Pt3CuAs8 [R-3] by r²SCAN => magnetic moment 0.00 μB per atom
AgScP2S6 [P-31c] by r2SCAN+rVV10 => magnetic moment 0.00 μB per atom
CsTi2As2H [P4/mmm] by r2SCAN+rVV10 (remark: the magnetic order is undecided) => magnetic moment 0.14 μB per atom
Sn2SbAs [R-3m] by r2SCAN+rVV10 => magnetic moment 0.00 μB per atom
K7Na3Cl10 [Cmmm] by r²SCAN => magnetic moment 0.00 μB per atom
copper(I) tetraiodomercurate(II) (Cu2HgI4) [I-4] by r2SCAN+D4 => magnetic moment 0.00 μB per atom
BaBiSb2 [P4/mmm] by r2SCAN+rVV10 => magnetic moment 0.00 μB per atom
yttrium disilicide (YSi2) [P4_2/mmc] by r2SCAN+rVV10 => magnetic moment 0.00 μB per atom